DFT results

AgInSn3 (C2/m); v2-sregTM; calculated band gap 0.00 eV
CoGeTe (Pbca), (001) surface, 11.0 Å film; r2SCAN+rVV10; ionization potential 5.13 eV
TaNbMoCr (110) (F-43m), 4.4 Å film; DFT-HSE06; calculated band gap 0.00 eV
Ge2Sn2SeSTe2 (Pm); DFT-PBEsol; mean distance from S to its 6 nearest neighbours 2.902 Å; mean distance from Se to its 6 nearest neighbours 2.927 Å
NbRhNi2 (Pmmn); r2SCAN+rVV10; formation energy -0.38 eV/atom
Y2RuAgC (P4/mmm), Ta(Y) center, 1 in 12; mBEEF; density of states within about 0.4 eV of the Fermi level 0.418 states/eV per atom
TiNbAu8 (P4/m); DFT-r2SCAN; density 16.53 g/cm³; mean distance to the nearest neighbour 2.836 Å; lattice constant a 6.556 Å; lattice constant c 4.013 Å; mean distance from Ti to its 12 nearest neighbours 2.879 Å; mean distance from Nb to its 12 nearest neighbours 2.893 Å
TaCu2Al (P4mm), Cd substituting for Al, 1 in 8; DFT-HSE06; density of states within about 0.4 eV of the Fermi level 0.310 states/eV per atom
Ba3Hf2VO9 (P-3m1), neutral vanadium self-interstitial, 30-atom cell, from the pure elements; DFT (LDA) (remark: doubtful: it includes the strain energy of another functional's geometry); formation energy 3.83 eV
Sb3AsTe3 (C2/m); HSE06+D3(BJ); density of states within about 0.4 eV of the Fermi level 0.107 states/eV per atom
Ti2Ru (010) (Cmcm), 6.6 Å film; DFT-r2SCAN; mean distance to the nearest neighbour 2.537 Å; distance between the film's outermost nuclei 4.586 Å; shortest distance between two atoms 2.449 Å
Y2ZrZn3 (10-10) (P-3m1), 16.8 Å film; AM05 (remark: doubtful: it includes the strain energy of another functional's geometry); surface energy 1.60 J/m2
Ta4AlC3 MAX phase, Au(Ta) center (6-fold site), 12.5% Au; DFT-r2SCAN; density of states within about 0.4 eV of the Fermi level 0.309 states/eV per atom
CuAuF5 (C2/c), neutral F vacancy (next to 1 Au), 28-atom cell; rVV10; net spin moment of the cell 3 μB; largest spin moment on one atom 0.691 μB
NbSe2 (P63/mmc), Ca substituting for Nb (site 2 of 2), 1 in 12; r2SCAN+rVV10; substitution energy 0.58 eV
Ir3CuZn4 (I4/mmm), Li substituting for Zn, 25% Li; WC; density of states within about 0.4 eV of the Fermi level 0.583 states/eV per atom
La2AgAu3Sn4 (P-4m2), neutral Ag(Sn) center (site 2 of 3), 30-atom cell; DFT-HSE06; density of states within about 0.4 eV of the Fermi level 0.303 states/eV per atom
HfPt2Si2 (100) (I4/mmm), 3.9 Å film; DFT-PBEsol; calculated band gap 0.00 eV
NaGeP (11-20) (P6_3mc), 9.0 Å film; DFT-HSE06; mean distance to the nearest neighbour 2.531 Å; distance between the film's outermost nuclei 7.511 Å; shortest distance between two atoms 2.265 Å
Rb5H3Cl2 (C2/m); DFT-PBEsol (remark: without LO-TO splitting); highest zone-center phonon 719 cm-1
W3Se2 (I4/mmm); optB88-vdW; density of states within about 0.4 eV of the Fermi level 0.748 states/eV per atom
Bi2Se3 (P21/m), neutral Bi vacancy (site 1 of 2), 40-atom cell; r2SCAN+D4; calculated widest gap near the Fermi level 1.080 eV; calculated gap between filled and empty levels 0.000 eV [experiment: undoped Bi2Se3 (tetradymite, R-3m): band gap 0.27 eV (298 K)]
ZrTi2Nb6 (010) (C2/m), 9.2 Å film; DFT-HSE06; density of states within about 0.2 eV of the Fermi level 1.018 states/eV per atom
Sb2VO5 (P-1), Bi(Sb) center, 1 in 8; DFT-PBEsol; lattice constant a 4.997 Å; lattice constant b 5.320 Å; lattice constant c 9.274 Å; mean distance from the doped site to its 3 nearest neighbours 2.201 Å; change in volume per atom 2.258 %
RbKC2O2 (Cmcm); DFT-r2SCAN (remark: doubtful: the cell and its end members may not have kept one structure); energy of mixing from KCO and RbCO in the I4/mmm structure 6.758 meV/atom
ScZr5N6 (C2/m); DFT-HSE06; calculated band gap 0.00 eV
SrCaGe2N2 (P21/m); DFT-PBEsol; mean distance from Ge to its nearest neighbour 1.835 Å
palladium(II) selenide (11-20) (R3m), 15.9 Å film; rMS-RPBEl; work function 4.95 eV
Ru3Rh (100) (Imm2), 8.1 Å film; DFT-HSE06; density of states within about 0.2 eV of the Fermi level 0.948 states/eV per atom
Co3Cu (110) (P4/mmm), 8.7 Å film; DFT-PBEsol; surface energy 2.59 J/m2
LiCuGa2Se4 (I-42m); DFT-PBEsol; formation energy -0.65 eV/atom
CsAcS2 (R3m), (11-20) surface, 8.8 Å film; DFT-HSE06; electron affinity 1.38 eV